First-principles data

r²SCAN gives CuSbP2Se6 monolayer, CuInP2S6 structure type (antipolar configuration, cell rows with alternating polarization, in-plane lattice fixed to the polar form) (remark: not checked against measurements) an energy relative to the polar form of 0.4 meV per 10-atom cell.